Simulation summary

According to HSE06 hybrid DFT, Zn vacancy in defect chalcopyrite ZnGa2Te4 [I-4] has a (2-/-) thermodynamic transition level above the valence band edge of 0.63 eV and a (2-/-) thermodynamic transition level below the conduction band edge of 1.17 eV.
At the HSE06 hybrid DFT level, Tm incorporated on the Hg sublattice (Tm_Hg) in Zn2HgSe3 [Cc] (remark: 4f levels left out) shows a (0/+) thermodynamic transition level above the valence band edge of 1.44 eV and a (0/+) thermodynamic transition level below the conduction band edge of 0.00 eV.